Calculated properties

| compound | space group | case | functional | result | lab value |
|---|---|---|---|---|---|
| AcCl3 (actinium chloride) | P63/m | - | r2SCAN | ρ_calc 4.71 g/cc; ΔE vs. competing phases -1463 meV/atom; cohesive energy Ec 4.74 eV atom⁻¹ | density 4.81 g/cm³ (printed as specific gravity) |
| La4PoO4Se | P4/mmm | temperature: 300 | Boltzmann equation in PBEsol | mean κL at room temperature (BTE, PBEsol) 4.79 W m-1 K-1 | - |
| Hf2Ni2Bi5 | R3m | - | r2SCAN | ρ_calc 10.33 g/cc; cohesive energy Ec 3.93 eV atom⁻¹; DOS at EF 0.25 per eV per atom | - |
| LuTeO3F | P21/m | - | r2SCAN | ρ_calc 6.08 g/cc; ΔE vs. competing phases 18 meV/atom; cohesive energy Ec 5.29 eV atom⁻¹ | - |
| TlBiSe2 (thallium bismuth selenide) | Amm2 | - | PBE | ρ_calc 7.15 g/cc; ΔE vs. competing phases 95 meV/atom; cohesive energy Ec 2.80 eV atom⁻¹ | - |
| thallium indium disulfide-II | - | - | r2SCAN+rVV10 | hole effective mass in the heaviest direction 1.97 mₑ; splitting between the top two valence bands at the VBM 1.20 eV; smallest vertical gap to the next band up among states near the conduction band edge 1.40 eV; minimum energy spacing between the highest and second-highest valence bands near the band edge 0.98 eV; limited electron density-of-states effective mass 0.58 mₑ | - |
| NaCrTiS4 | Pm | - | HSE06 | computed E_gap 1.1 eV | - |
| CuC4N3 | P21 | - | r2SCAN+D4 | total (electronic + ionic) dielectric constant 5 | - |
| strontium silver telluride (Sr3Ag4Te) | R-3m | - | r2SCAN+rVV10 | maximum directional plasma frequency ωp,max 4.51 eV; plasma frequency spread Δωp (max − min) 3.98 eV | - |
| AgI (silver iodide) | P-3m1 | - | HSE06 | computed smallest valence-to-conduction band separation at the same k-point 2.56 eV | AgI (wurtzite, P63mc): band gap 2.8 eV (300 K) |
| silver praseodymium bromide (AgPrBr4) | P-6 | temperature: 300 | PET-OMat, anharmonic (SCPH), on a structure that the potential relaxed and DFT didn't | lowest static phonon frequency in the supercell at room temperature (SCPH, machine-learned potential) 4 1/cm; static frequency of the softest cell-doubling mode at room temperature (SCPH, machine-learned potential) 4 1/cm; static ω(Γ) of the lowest optical mode, if IR-active, at room temperature (SCPH, MLIP) 10 1/cm; anharmonicity measure σ including zero-point motion at room temperature from SCPH with a machine-learned potential 0.42; MLIP-based SCPH lattice vibrational free energy at room temperature -74.6 meV/atom; anharmonicity measure σ^A at room temperature without zero-point motion (SCPH, machine-learned potential) 0.43 | - |
| ZnAl2S4 (zinc thioaluminate) | Fd-3m | - | r2SCAN | total (electronic + ionic) dielectric constant 11 | - |